Neutral Vac<sub>Mo</sub> (site 4 of 4) in ordered MoS<sub>1.75</sub>Se<sub>0.25</sub> in P3m1 (36-atom cell) was studied in r2SCAN+D3(BJ) (remark: doubtful: the moment doesn't fit the electron count, so bands are partly filled on this k-mesh), where its net magnetic moment of the simulation cell (spin only) equals 1.362 Bohr magnetons and its largest on-site spin moment equals 0.148 Bohr magnetons.
N<sub>O</sub> in Ba<sub>2</sub>TiPbO<sub>6</sub> in Fm-3m (1 in 18) was studied in PBEsol, where its net magnetic moment of the simulation cell (spin only) equals 1 Bohr magnetons and its largest on-site spin moment equals 0.609 Bohr magnetons.
N substituting for O (site 2 of 9) in US2O9 in P-1 (2.78% N) was studied in TASK, where its net magnetic moment of the simulation cell (spin only) equals 0.990 Bohr magnetons and its largest on-site spin moment equals 0.566 Bohr magnetons.
Neutral Vac<sub>P</sub> in TaPO<sub>5</sub> in P4/nmm (28-atom cell) was studied in r2SCAN, where its net magnetic moment of the simulation cell (spin only) equals 5 Bohr magnetons.
Within optB86b-vdW+U, Pd<sub>Mg</sub> in B1 MgO (1 in 27) is found to have a net magnetic moment of the simulation cell (spin only) of 1.999 Bohr magnetons and a largest on-site spin moment of 1.220 Bohr magnetons.
Within r2SCAN, neutral Ru<sub>Co</sub> (next to 9 Co and 3 Ni) in RuCo<sub>2</sub>Ni in P3m1 (36-atom cell) (remark: doubtful) is found to have a net magnetic moment of the simulation cell (spin only) of 38.45 Bohr magnetons.
Within r2SCAN+D3(BJ)-ATM, Ga substituting for Zn (site 2 of 3) in Cd3Zn3Se5Te in P3m1 (1 in 12) (remark: doubtful: the moment doesn't fit the electron count, so bands are partly filled on this k-mesh) is found to have a net magnetic moment of the simulation cell (spin only) of 0.556 Bohr magnetons and a largest on-site spin moment of 0.141 Bohr magnetons.
Within r2SCAN, Pd<sub>Cu</sub> (next to 12 Co, 3 Cu and 1 Nb) in TiNbCo<sub>8</sub>Cu<sub>2</sub> in Cm (1 in 6) (remark: doubtful: two programs disagree under PBEsol) is found to have a net magnetic moment of the simulation cell (spin only) of 35.61 Bohr magnetons.